r2SCAN predicts that Sr₃ZnIn (space group Cmcm) has a formation energy of -0.31 eV per atom.
rMGGAC gives KNaNb2O6 (space group P4/mmm) a theoretical band gap Eg of 2.15 eV.